Within r2SCAN, Lu₂C (R3̄m, #166) is found to have a Θ_D (elastic) of 257.9 K. TiRu₃ (I4/mmm, #139) was studied in r2SCAN, where its Θ_D (elastic) equals 423.7 K.